Crystal	Symmetry	System	Method	Remark	Result
Mo₄Ge₃Sn	Amm2	at p = 1 GPa	r2SCAN meta-GGA	-	D(E) averaged from about 0.2 eV below to about 0.2 eV above E_F 0.726 states/eV per atom
NbPt	R-3m	-	PET-OMAD-S (machine-learned potential)	-	E_form -0.35 eV per atom
C4Cl3CoO4Pb	R3	-	rVV10	-	calculated smallest direct gap 1.508 eV
HfReIr2Co2Al2	P-4m2	-	MACE-MPA-0 (machine-learned potential)	-	compression modulus 224 GPa
C₂H₇N₃O₂	P-1	at p = 2 GPa	rev-vdW-DF2	-	electron effective mass 3.14 mₑ
ScTa₂Ga₄	I4/mmm	-	vdW-DF-cx	-	D(E) averaged from about 0.2 eV below to about 0.2 eV above E_F 0.390 states/eV per atom
Hf₂FeN	P6₃/mmc	at the lattice parameters of Hf₂GaN	LDA (VWN)	-	D(E) averaged from about 0.2 eV below to about 0.2 eV above E_F 0.648 states/eV per atom; spin polarisation in the vicinity of the Fermi level -12.09 %; maximum local spin moment 1.468 μB
Co2AlGa2	P-3m1	on the lattice of Co2AlSi2	HSE06 hybrid DFT	-	calculated band-gap energy 0.00 eV
RuAu₇	Fm-3m	-	PET-OMat-S (machine-learned potential)	without LO-TO splitting	ω_max(Γ) 153 cm⁻¹
C₈H₂Cl₄O₄	C2/m	-	rVV10	doubtful	reciprocal of the direction-averaged inverse hole effective mass 4.471 mₑ
C10H4Br2N4S4	P21/c	-	DFT-LDA	-	reciprocal of the direction-averaged inverse hole effective mass 1.080 mₑ
Zn3PbHg2S6	P1	-	MACE-MPA-0 (machine-learned potential)	-	V/N 24.4 Å³ per atom
Sn₅SSe₄	C2/m	-	WC	-	E_form -0.45 eV per atom
PS₂	C2/m	-	r2SCAN+D3(BJ)	-	V/N 19.0 Å³ per atom
CaIn₂SiO₆	Cc	under biaxial strain of -1.2% in the (001) plane	DFT (PBEsol)	-	electron effective mass 0.34 mₑ
Al₆Se₅S	P3m1	at p = 1 GPa	PET-OMat-S+D3(BJ) (machine-learned potential)	-	V/N 23.2 Å³ per atom